Simulation summary

CaNiBN [P4/nmm], anion: N / r2SCAN meta-GGA / ΔE_rxn for hydrolytic decomposition yielding NH3: -2.99 eV per H₂O